Simulation summary

According to LDA, the (100) face of La2Se5Sn (Pbam) (film 8.1 angstroms in thickness) has an EA of 5.60 eV.